Simulation summary

Within PET-OMAD-S (machine-learned potential), AlSnN2Br in I-4m2 is found to have a bulk elastic modulus of 118 GPa.
Within GGA-PBE, SnGe2O6(001) in C2/c (slab thickness = 10.6 Å) is found to have a CBM depth below vacuum of 5.96 eV.
Within GGA-PBEsol, a neutral Ta vacancy defect (site 1 of 2) in Hf2Ta3C5 in C2/m (relative to the pure elements, supercell of 30 atoms) is found to have a defect formation enthalpy ΔHf of 7.34 eV.
Within AM05, a neutral vanadium antisite on the Zn site in zinc metavanadate in C2 (36-atom supercell) is found to have a net spin magnetization integrated over the cell of 3 μB and a highest spin magnetic moment among all atomic sites of 1.475 μB.